Calculated properties

With DD-PBE0 on HSE06 geometries, we obtain for Zr at the Hf position paired with a native O interstitial (Zr<sub>Hf</sub>–O<sub>i</sub>) in m-hafnia (charge +1, spin 1/2, about C1 symmetry, nucleus: O with 3 Hf at 2.05 to 2.13 Å and 1 O at 2.29 Å, 2.29 Å from the atom with the most spin) (remark: this charge is never the stable one) an isotropic ¹⁷O HFCC of -22.8 MHz, an anisotropic ¹⁷O hyperfine coupling constant b (A∥ = a + 2b) of -17.8 MHz, a nuclear quadrupole coupling constant of ¹⁷O of 1.14 MHz and a spin-up minus spin-down electron count in the atom's Voronoi cell of 0.102 electrons.
With r2SCAN on HSE06 geometries, we obtain for C at the O position paired with Mg at the Zr position (C<sub>O</sub>–Mg<sub>Zr</sub>) in monoclinic zirconium dioxide (space group P2<sub>1</sub>/c, No. 14) (charge 0, spin 1, on the O site with 3 Zr at a mean 2.09 Å, about C1 symmetry, nucleus: O with 3 Zr at 2.03 to 2.13 Å, 2.76 Å from the atom with the most spin) (remark: in a test radical the isotropic part was over 25% off the all-electron value) an isotropic ¹⁷O HFCC of -8.11 MHz and an anisotropic ¹⁷O hyperfine coupling constant b (A∥ = a + 2b) of -2.87 MHz.
Calculations on C on O's site next to Hf on Al's site in alpha-Al2O3 (space group R-3c) (charge 0, spin 1/2, about C1 symmetry, nucleus: O with 4 Al at 1.87 to 1.94 Å, 2.83 Å from the atom with the most spin) with r2SCAN on HSE06 geometries (remark: in a test radical the isotropic part was over 25% off the all-electron value) yield an isotropic ¹⁷O HFCC of -5.63 MHz and an anisotropic ¹⁷O hyperfine coupling constant b (A∥ = a + 2b) of -2.17 MHz.